Computed values

formula; case; functional; remark; In 3d5/2 binding energy (referenced to the vacuum level of the adsorbate-free surface, calibrated to one measured line) [eV]
amorphous InGaZnO4 with 6.9 OH per nm²; "surface In atom (bonded to 4 O, and to Cl of the adsorbate; 1.3 Å below the adsorbate-free surface's top heavy atom) beside reacted HCl (split into Cl (on In) and H (on O)), coverage 0.86 per nm²"; r2SCAN ΔSCF on r2SCAN+rVV10 geometries; "its lab check passed, but had no case like this; one small patch, and a learned potential made the glass; the surface is metastable, as it has a lower form; its calibration, in a metal, may not carry over; other products may be lower"; 449.63